Task: estimate the r2SCAN+rVV10 result for one Zn adatom on free-standing monolayer h-BN with a tetravacancy (one N and its three neighbours removed) with O substituted at all 6 rim sites (adatom at its binding site).
Answer: Bader charge of Zn 0.04 e, Hirshfeld moment of Zn 0.00 μB, net spin moment 0 μB, shortest Zn-O distance 3.40 Å and shortest Zn-B distance 3.68 Å

Q: What does r2SCAN give for an additional zinc atom in the amorphous Ta4N5 matrix (largest-void insertion with ionic relaxation, mean of the per-site values) (remark: a learned potential made the glass)?
A: The Bader charge of Zn (at the easiest hop's saddle) is 0.58 e, the Bader volume of Zn (at the easiest hop's saddle) is 12.2 Å³, the magnetic moment of Zn (at the easiest hop's saddle) is 0.0 μB and the distance from Zn to its nearest atom (at the easiest hop's saddle) is 1.99 Å.

Q: What does r2SCAN give for Zn migration by the interstitial mechanism in WN [Pm-3m]?
A: The Bader charge of Zn (at the transition state) is -0.17 e, the magnetic moment of Zn (at the transition state) is 0.0 μB, the relaxation volume (at the transition state) is 16.4 Å³, the shortest Zn-W distance (at the transition state) is 2.34 Å and the shortest Zn-N distance (at the transition state) is 2.87 Å.

Q: What does r2SCAN give for the F–vacancy complex (F_O–v_Zn) in wurtzite ZnO [P63mc, No. 186] (charge -1, atom: Zn with 3 O at 1.93 to 1.95 Å and 1 F at 2.04 Å, 2.0 Å from the defect)?
A: The Bader charge of Zn (ground state) is 1.30 e and the change in the Bader charge of Zn (from the perfect crystal) is 0.03 e.

Q: What does r2SCAN give for an extra Zn atom in organosilicate glass (SiCOH) with two methyl groups to three Si (charge +2, mean over cells' lowest sites) (remark: the glass is a bond-switching model)?
A: The Bader charge of Zn is 1.40 e and the net spin moment is 0 μB.

Q: What does r2SCAN give for the Al–vacancy complex (Al_Ga–v_In) in InGaZnO4 [P2/m, No. 10] (ordered Ga/Zn rows, defect charge -3, site: In, nearest neighbors: 6 × O at 2.15–2.21 Å)?
A: The Bader charge of Zn (one atom 4.2 Å from the defect's centre) is 1.32 e, the Bader charge of In (one atom 4.3 Å from the defect's centre) is 1.94 e, the Bader charge of Ga (one atom 4.7 Å from the defect's centre) is 1.92 e and the Bader charge of Zn (one atom 4.8 Å from the defect's centre) is 1.33 e.

Q: What does r2SCAN give for an additional zinc atom in the amorphous Al3O3N matrix (charge state +1, averaged over the lowest-energy site in each cell) (remark: a learned potential made the glass)?
A: The Bader charge of Zn is 0.77 e and the net spin moment is 1 μB.

Q: What does r2SCAN give for an additional zinc atom in the amorphous LaAlO3 matrix (q = +2 e, averaged over the simulation cells) (remark: a learned potential made the glass)?
A: The Bader charge of Zn (at the start of migration) is 1.28 e, the net spin moment (at the start of migration) is 0 μB, the distance from Zn to its nearest atom (at the start of migration) is 1.92 Å and the strain energy of the glass (at the start of migration) is 3.63 eV.

Task: estimate the r2SCAN result for an additional zinc atom in the amorphous Al2O3 matrix (q = +2 e, averaged over the simulation cells) (remark: a learned potential made the glass).
Answer: Bader charge of Zn (at the start of migration) 1.33 e, net spin moment (at the start of migration) 0 μB, distance from Zn to its nearest atom (at the start of migration) 1.91 Å and strain energy of the glass (at the start of migration) 2.62 eV

Task: estimate the r2SCAN+rVV10 result for single Zn atom on freestanding monolayer 1H-MoS2 with one Mo and three adjacent S atoms removed from the upper face (as adsorbed, bottom-side approach).
Answer: Bader charge of Zn 0.61 e, Hirshfeld moment of Zn 0.00 μB, net spin moment 0 μB, shortest Zn-S distance 2.27 Å and shortest Zn-Mo distance 2.83 Å

Task: estimate the r2SCAN result for vacancy-mediated migration of Zn in TiAl3 [I4/mmm, No. 139] (substitutional on the Al site, paired with V_Al).
Answer: Bader charge of Zn (at the transition state) -0.84 e, magnetic moment of Zn (at the transition state) 0.0 μB, relaxation volume (at the transition state) -1.9 Å³, shortest Zn-Al distance (at the transition state) 2.64 Å and shortest Zn-Ti distance (at the transition state) 2.86 Å

Task: estimate the r2SCAN result for H-free amorphous silicon oxycarbide (9% C) with one extra Zn atom (charge state 0, averaged over the lowest-energy site in each cell) (remark: the glass is a bond-switching model).
Answer: Bader charge of Zn 0.64 e and net spin moment 0 μB